Calculated properties

Formula  Space group  Case  Functional  Total energy per atom referenced to zero strain [meV atom⁻¹]  avg. in-plane stress (+ = tension) [GPa]
Hf3TiPt6  Amm2  +1% biaxial strain in the (001) plane, other dimensions held  PET-OMat-S (machine-learned potential)  4.422  3.967